First-principles data

Q: What does r2SCAN meta-GGA give for an O atom (bonded to 4 Zn; 1.88 Å from the defect) at an O vacancy (charge +2; the missing O was bonded to 4 Zn; nearest metals Zn at 1.6 Å, Zn at 1.9 Å, Zn at 2.2 Å, Zn at 2.5 Å and Zn at 3.1 Å) in a-GaZnO (Ga:Zn = 1:5) (remark: such values missed their lab check; a learned potential made the glass; includes a lasting rearrangement of the glass)?
A: The ¹⁷O quadrupolar coupling constant C_Q is 3.24 MHz and the quadrupolar asymmetry parameter ηQ is 0.68.

Q: What does LAK on r2SCAN geometries give for an O atom (bonded to 3 In and 1 Zn; 3.42 Å from the defect) at an O vacancy (charge 0; the missing O was bonded to 4 In; nearest metals In at 2.0 Å, In at 2.0 Å, In at 2.5 Å, In at 2.6 Å and In at 3.3 Å) in a-InZnO (In:Zn = 2:1) (remark: such values missed their lab check; a learned potential made the glass; it may ionize in a larger cell; includes a lasting rearrangement of the glass)?
A: The ¹⁷O quadrupolar coupling constant C_Q is 2.31 MHz.

Q: What does HSE06 on r2SCAN geometries give for an O atom (bonded to 3 Ga; to 4 Ga without the defect; 3.52 Å from the defect) at an O vacancy holding two H (charge +2; as one H on metal and a hydroxyl; the missing O was bonded to 3 Ga; nearest metals Ga at 1.6 Å, Ga at 2.6 Å, Ga at 3.0 Å, Ga at 3.3 Å and Ga at 3.3 Å) in a-GaZnO (Ga:Zn = 5:1) (remark: such values missed their lab check; a learned potential made the glass)?
A: The ¹⁷O quadrupolar coupling constant C_Q is 4.54 MHz.

Task: estimate the LAK on r2SCAN geometries result for an O atom (bonded to 2 Ga and 1 Zn; 2.59 Å from the defect) at interstitial H (charge -1; as H on metal; nearest metals Ga at 1.5 Å, Ga at 2.6 Å, Ga at 2.8 Å, Ga at 3.1 Å and Zn at 3.1 Å) in a-GaZnO (Ga:Zn = 2:1) (remark: such values missed their lab check; a learned potential made the glass; usually not the lowest form at this charge; includes a lasting rearrangement of the glass).
Answer: ¹⁷O quadrupolar coupling constant C_Q 5.40 MHz

Task: estimate the HSE06 on r2SCAN geometries result for an O atom (neighbours Ga at 1.82 Å (which has 4 O), Ga at 1.87 Å (4 O), Ga at 2.19 Å (5 O); 2.62 Å from the defect) at an O vacancy (charge +2; the missing O was bonded to 2 Ga and 1 Zn; nearest metals Ga at 1.6 Å, Ga at 2.4 Å, Zn at 2.7 Å, Ga at 3.0 Å and Ga at 3.5 Å) in amorphous In-Ga-Zn oxide (In:Ga:Zn = 1:4:1) (remark: such values missed their lab check; a learned potential made the glass; includes a lasting rearrangement of the glass).
Answer: ¹⁷O quadrupolar coupling constant C_Q 6.26 MHz and quadrupolar asymmetry parameter ηQ 0.20

Q: What does r2SCAN meta-GGA give for an O atom (bonded to 1 In, 1 Ga and 2 Zn; 3.95 Å from the defect) at an O vacancy (charge +2; the missing O was bonded to 1 In, 1 Ga and 2 Zn; nearest metals Zn at 2.1 Å, Zn at 2.3 Å, Ga at 2.3 Å, In at 2.6 Å and Ga at 2.9 Å) in amorphous indium gallium zinc oxide with an atomic ratio of In:Ga:Zn = 1:1:4 (remark: such values missed their lab check; a learned potential made the glass)?
A: The ¹⁷O quadrupolar coupling constant C_Q is -2.54 MHz and the quadrupolar asymmetry parameter ηQ is 0.43.

Task: estimate the LAK on r2SCAN geometries result for an O atom (bonded to 3 Ga; 1.65 Å from the defect) at interstitial H (charge +1; as a hydroxyl; nearest metals Ga at 2.3 Å, In at 2.6 Å, Ga at 2.8 Å, Ga at 2.8 Å and Ga at 2.9 Å) in amorphous indium gallium zinc oxide with an atomic ratio of In:Ga:Zn = 1:2:1 (remark: such values missed their lab check; a learned potential made the glass).
Answer: ¹⁷O quadrupolar coupling constant C_Q 2.77 MHz

Task: estimate the r2SCAN meta-GGA result for an O atom (bonded to 3 Ga; 2.68 Å from the defect) at an O vacancy (charge +2; the missing O was bonded to 3 Ga; nearest metals Ga at 2.1 Å, Ga at 2.2 Å, Ga at 3.0 Å, Ga at 3.1 Å and Ga at 3.3 Å) in non-crystalline Ga2O3 (remark: such values missed their lab check; a learned potential made the glass).
Answer: ¹⁷O quadrupolar coupling constant C_Q 6.50 MHz and quadrupolar asymmetry parameter ηQ 0.47